{"compound": "low-density amorphous structure of InGaZnO4 at 5.24 grams per cubic centimetre", "system": "O atom (neighbours Ga at 1.87 Å (which has 4 O), In at 2.02 Å (4 O), Zn at 2.17 Å (4 O); 1.84 Å from the defect) at an O vacancy (charge +2; the missing O was bonded to 1 In, 2 Ga and 1 Zn; nearest metals Ga at 1.9 Å, Ga at 2.0 Å, Zn at 2.1 Å, In at 2.5 Å and Zn at 3.7 Å)", "method": "LAK on r2SCAN geometries", "remark": "such values missed their lab check; a learned potential made the glass; includes a lasting rearrangement of the glass; the sign means little, as η is near 1", "quadrupole coupling C_Q of ¹⁷O [MHz]": 5.34, "field-gradient asymmetry η": 0.92}
{"compound": "hydroxylated m-HfO2(001) at a bridging OH coverage of 7.6 nm⁻²", "system": "N atom (in C8H25HfN4; bonded to 2 C and Hf, and to Hf of the surface) of reacted Hf(NMe2)4 (turned into C8H25HfN4 (with H from the slab, on Hf and O)), adsorbed at a surface density of 0.95 × 10¹⁴ per cm²", "method": "r2SCAN ΔSCF on r2SCAN+rVV10 geometries", "remark": "not checked against measurements; other products may be lower", "core-level N 1s binding-energy shift (relative to N bonded to 2 C and Hf in gaseous Hf(NMe2)4) [eV]": -0.08, "initial-state part of the N 1s shift (relative to N bonded to 2 C and Hf in gaseous Hf(NMe2)4) [eV]": 1.01, "final-state (screening) part of the N 1s shift (relative to N bonded to 2 C and Hf in gaseous Hf(NMe2)4) [eV]": -1.09}
{"compound": "aqueous-phase scission of the Si-O linkage by H2F3⁻ in the Si(OSiH3)2(CH3)-OSiH3 cluster representing an organosilicate low-κ dielectric", "system": "3 added explicit waters, c(etchant) = 1 mol/L, along the associative path", "method": "B3LYP-D4/C-PCM", "remark": "this method missed its lab check", "Gibbs energy rise at 25 °C (between the two points that set ωB97M-V's barrier) [kJ/mol]": 85.2}
{"compound": "reaction Ru(dmpd)* + O* → Ru* + CH3C(CH2)CHC(CH2)(CH3)O* on Ru(10-15)", "system": "dmpd: 2,4-dimethylpentadienyl", "method": "optB88-vdW//rev-vdW-DF2", "remark": "the same calculation in rev-vdW-DF2 missed its lab check; a much lower path may exist; an earlier saddle may be higher", "activation barrier from the separately adsorbed reactants [eV]": 2.22}